DFT results

Si(111), with one OH on each top Si atom, ordered monolayer of the silanetriol C18H40O3Si (O-H* + R-Si(OH)3 → O-Si(OH)2R* + H2O, R = octadecyl), packing density 3.13 molecules/nm², 2 per supercell | r²SCAN+rVV10 on rev-vdW-DF2 geometries (remark: not checked against measurements; the silanes aren't cross-linked) | reaction energy per molecule (from the uncoated surface and the gas, negative if favourable): -2.44 eV
reaction [Cr(C3H4N2)(H2O)5]³⁺ + C3H4N2 ⇌ [Cr(C3H4N2)2(H2O)4]³⁺ + H2O in aqueous solution, ligand, in any protonation state: pyrazole | ωB97M-V/C-PCM//B3LYP-D4 with no outer waters (remark: the same calculation in ωB97M-V/SMD missed its lab check) | log10 of the binding constant at 25 °C: 5.7
CF3 adsorbed on the amorphous Al2O3 surface carrying 7.2 OH per square nanometre, associative (non-dissociative) adsorption at 0.90 nm⁻² | r²SCAN+rVV10 (remark: not checked against measurements; one small patch, and a learned potential made the glass; the surface is metastable, as it has a lower form) | adsorption energy (negative if bound): -0.43 eV
amorphous oxide of In and Ga in the atomic ratio 3:1, O atom (bonded to 3 In and 1 Ga; 3.02 Å from the defect) at an O vacancy holding one H (charge -1; as H on metal; the missing O was bonded to 3 In and 1 Ga; nearest metals In at 2.1 Å, In at 2.2 Å, Ga at 2.5 Å, In at 2.7 Å and In at 3.6 Å) | HSE06 on r²SCAN geometries (remark: such values missed their lab check; a learned potential made the glass; it may ionize in a larger cell; metals trap two of the electrons, and in HSE06 such forms are almost never as stable as charge +1) | quadrupole coupling C_Q of ¹⁷O: 2.82 MHz
a shorted capacitor of polar (Pca21) ZrO2 (001) between W(110) electrodes, 8 cation planes thick, bcc W strained to fit the film, abrupt single-domain model, polarization counted from cubic fluorite, with 1/2 N added for each outermost cation at its top interface, polarized away from the top interface | RPBE on r²SCAN+rVV10 geometries (remark: the same calculation in HSE06 missed its lab check) | electron barrier (interface that the polarization points away from): 1.28 eV | electron barrier (interface that the polarization points toward): 1.68 eV | hole barrier (interface that the polarization points away from): 2.67 eV | hole barrier (interface that the polarization points toward): 2.28 eV
cubic indium(III) phosphide in F-43m, no. 216, Fe substituting for In at the P core of a 90° Shockley partial, Burgers vector 1/6⟨112⟩, line along ⟨110⟩, glide plane (111), core structure: glide set, with the double-period reconstruction, one defect per 16.7 Å of line | DFT (r2SCAN) (remark: this method missed its lab check in Si; includes the potential of a charged line, which depends on the cell) | binding energy to the dislocation (positive if they attract, Fermi level 0.49 eV above the valence band): 0.30 eV | binding energy to the dislocation (positive if they attract, Fermi level 1.03 eV above the valence band): 0.52 eV
the reaction Ni(iPr-dad)* + O* → Ni* + CH3CH(CH3)NCH(O)CHNCH(CH3)CH3* on Ni(111), iPr-dad: 1,4-diisopropyl-1,4-diazabutadiene | harmonic transition-state theory on r²SCAN+rVV10//rev-vdW-DF2 (remark: the same calculation in rev-vdW-DF2 missed its lab check on barriers; the saddle is only one stage's, and another may be higher; DFT didn't follow the whole path) | log10 of the forward rate constant in s⁻¹ (200 °C, per site at unit coverages): -5.5 | log10 of the forward rate constant in s⁻¹ (300 °C, per site at unit coverages): -2.2 | log10 of the forward rate constant in s⁻¹ (400 °C, per site at unit coverages): 0.1 | log10 of the backward rate constant in s⁻¹ (300 °C, per site at unit coverages): 9.0
amorphous phase of In-Ga-Zn-O with 5:1:6 cation stoichiometry, Zn atom (bonded to 3 O; to 4 O without the defect; 1.68 Å from the defect) at an O vacancy (charge 0; the missing O was bonded to 4 Zn; nearest metals Zn at 1.6 Å, Zn at 1.6 Å, Zn at 1.7 Å, Zn at 2.1 Å and Ga at 3.5 Å) | LAK on r²SCAN geometries (remark: such values missed their lab check; a learned potential made the glass) | quadrupole coupling C_Q of ⁶⁷Zn: 10.1 MHz
first saddle point for aqueous HF2⁻ etching of the Si-O bond of Si(CH3)(OH)2-OSiH3, modelling a low-k organosilicate, 4 further explicit waters, etchant at 1 mol/L, associative path; at this point: Si-F forms | ωB97M-V/SMD//B3LYP-D4 | Si-O Wiberg bond order (bond to the leaving group): 0.64 | intrinsic atomic orbital charge on the central Si: 1.80 e | intrinsic atomic orbital charge on the leaving O: -1.03 e | Si-F Wiberg bond order (forming bond): 0.21
near-interface V_Si at SiO2/relaxed Si0.5Ge0.5(001), d = 3.3 Å from interface 2 into Si0.5Ge0.5, Ge_2Si_2 coordination, Fermi level at the Si0.5Ge0.5 valence-band maximum, Si reference | DFT (r2SCAN) (remark: one site in one model; a nearby site is lower; a lower state of another sort isn't counted; includes a wider rearrangement of the stack; not checked against measurements) | formation energy (charge 0): 3.30 eV
aqueous [Sr(C4H4O6)(OH)(H2O)5]⁻, distorted pentagonal bipyramidal, singlet, ligand bound by 1 carboxyl O, protonated at alcohol O ×2; ligand, in any protonation state: L-tartrate | B3LYP-D4/C-PCM with no outer waters | bond length from Sr to the ligand's carboxyl O: 2.533 Å | bond length from Sr to hydroxide: 2.455 Å | shortest bond length from Sr to water: 2.577 Å | longest bond length from Sr to water: 2.772 Å
bare TiSi2 (001) substrate (C54 phase), O atom (bonded to C; O-C 1.14 Å) of intact adsorbed Mo(CO)6, θ = 0.64 nm⁻² | r²SCAN ΔSCF on r²SCAN+rVV10 geometries (remark: not checked against measurements; the thin slab distorts; the surface is metastable, as it has a lower form; at best metastable, as a reacted form is lower) | core-level O 1s binding-energy shift (relative to O bonded to C in gaseous hexacarbonylmolybdenum, after adding the adsorbate-free surface's work function): -3.14 eV | initial-state part of the O 1s shift (relative to O bonded to C in gaseous hexacarbonylmolybdenum, after adding the adsorbate-free surface's work function): -0.72 eV | final-state (screening) part of the O 1s shift (relative to O bonded to C in gaseous hexacarbonylmolybdenum, after adding the adsorbate-free surface's work function): -2.42 eV
the aqueous cleavage of the Si-O bond of SiF3-OAl(OH)2(H2O) (a cluster model of a silicate of Al) by acid hydrolysis with H3O⁺, 3 further explicit waters, etchant at 1 mol/L, associative path | LC-ωPBE-D3(BJ)/SMD//B3LYP-D4 (remark: this method missed its lab check; the metal has fewer neighbors than in many solids, so may react far more easily than its film; the metal may hold too few waters; forms with a further bridge, which can be much lower, were left out) | Gibbs energy barrier at 25 °C (largest rise from the reactants or any minimum reached first): 43.6 kJ/mol | log10 of the Eyring rate per bond in s⁻¹ (25 °C, 1 mol/L of etchant): 5.2
aqueous cleavage of the Si-O bond of Si(CH3)2-O in the ring Si(CH3)2O(SiH2O) (a cluster model of a low-k organosilicate) by F⁻, associative pathway, 3 additional explicit waters, etchant concentration 1 mol/L | LC-ωPBE-D3(BJ)/SMD//B3LYP-D4 (remark: this method missed its lab check) | Gibbs energy barrier at 25 °C (largest rise from the reactants or any minimum reached first): 40.1 kJ/mol | log10 of the Eyring rate per bond in s⁻¹ (25 °C, 1 mol/L of etchant): 5.8
orthorhombic Hf0.5Zr0.5O2(100) on amorphous SiO2, O atom (bonded to 2 Hf at 2.14 to 2.30 Å and 2 Zr at 2.21 to 2.33 Å; 4.6 Å from the defect's centre; 2.3 Å into the orthorhombic Hf0.5Zr0.5O2 from the interface) at an O vacancy (charge 0; 1.9 Å into the amorphous SiO2 from the interface) in a stack | HSE06 ΔSCF (remark: atoms' shifts narrowly missed their lab check; one small model of the interface; the alloy is an ordered stand-in) | core-level O 1s binding-energy shift (relative to the same atom without the defect): 0.00 eV
cubic boron arsenide in F-43m, no. 216, B-site Au in the core of the 30° B-core Shockley partial, Burgers vector 1/6⟨112⟩, line along ⟨110⟩, glide plane (111), core structure: glide set, with its core atoms paired along the line, one defect per 13.5 Å of line | DFT (r2SCAN) | distance from Au to its nearest atom (at the core, charge 0): 2.38 Å | Löwdin charge of Au (at the core, charge 0): 0.71 e | distance of its best site from the core's centre (charge 0): 2.9 Å | excess Voronoi volume of its best site in the clean core (charge 0): 6.6 %
gallium vacancy near the heterointerface of pseudomorphic Al0.5Ga0.5N grown on GaN(0001), 3.6 Å into GaN from interface 1, Ga-polarity (0001) face of GaN touching Al0.5Ga0.5N, 4 bonds to N | hybrid DFT (HSE06) (remark: one site in one model; this method missed its lab check) | vertical level above valence band of GaN (charge -2 to -3): 2.91 eV | relaxation energy after the vertical transition (charge -2 to -3): 0.70 eV | vertical level above valence band of GaN (charge -3 to -2): 1.68 eV | relaxation energy after the vertical transition (charge -3 to -2): 0.53 eV | mass-weighted displacement ΔQ between the charge states (-2/-3): 1.9 amu^½ Å
InGaZnO4 in the amorphous state, interstitial H (charge 0; as H on metal; nearest metals Zn at 1.6 Å, In at 2.0 Å, Zn at 2.5 Å, Zn at 2.7 Å and Ga at 3.0 Å) | hybrid DFT (HSE06) (remark: not checked against measurements; a learned potential made the glass; the structure isn't a minimum in HSE06) | energy relative to the mean of the two neighbouring charge states (positive if this form is never stable, counting only the hydride at -1): 2.21 eV
4H-silicon carbide, Se_C defect, 4H polytype, charge +1, spin 1/2, on the hexagonal site of C, about Cs symmetry, nucleus: Si with 4 C at 1.88 to 1.90 Å, 2.68 Å from the atom with the most spin | hybrid DFT (HSE06) (remark: the isotropic part lacks core polarization) | principal ²⁹Si hyperfine value (smallest in size): -0.26 MHz | principal ²⁹Si hyperfine value (middle in size): 5.65 MHz | principal ²⁹Si hyperfine value (largest in size): 5.94 MHz
the reaction Hf(CH3)2Cp2* → Hf(cyclo[CCHCHCHCH])(CH3)2(Cp)* + H* on Si-terminated HfSi(210) (axes b < c < a) | optB88-vdW//rev-vdW-DF2 (remark: this method puts whole depositions too far uphill; an adsorbate's ring lies on the surface, and has nearly left its metal) | reaction energy (each species adsorbed separately): -0.30 eV
CH2CH2OH adsorbed on Mo(110) already carrying 1.8 CH2CHCHCH2 adsorbates per square nanometre, cell cross-section 1.12 nm^2 | rev-vdW-DF2 (remark: the layer has a lower arrangement that the search missed) | shortest bond from adsorbate C to surface Mo: 2.32 Å | shortest bond from adsorbate H to surface Mo: 2.15 Å | shortest bond from adsorbate O to surface Mo: 2.34 Å | longest C-H bond length within the adsorbate: 1.13 Å | C-C bond length within the adsorbate: 1.50 Å | C-O bond length within the adsorbate: 1.50 Å
2H-aluminum nitride, W_Al defect, q = +2, S = 1/2, approximate Cs symmetry | DD-PBE0 on HSE06 geometries | net spin on all the Al atoms: 0.08 electrons | net spin on all the N atoms: 0.21 electrons | net spin on all the W atoms: 0.71 electrons
amorphous oxide of Ga and Zn in the atomic ratio 5:1, Ga atom (bonded to 4 O; 3.48 Å from the defect) at an O vacancy holding one H (charge -1; as H on metal; the missing O was bonded to 3 Ga; nearest metals Ga at 1.6 Å, Ga at 1.7 Å, Ga at 2.2 Å, Ga at 3.2 Å and Ga at 3.3 Å) | LAK on r²SCAN geometries (remark: such values missed their lab check; a learned potential made the glass; metals trap two of the electrons) | quadrupole coupling C_Q of ⁷¹Ga: 18.6 MHz
H2* on Al-terminated Al3Ti(110) precovered with 17.1 Al*/nm², cell cross-section 1.4 nm^2 | rev-vdW-DF2 | H-H bond length within the adsorbate: 0.75 Å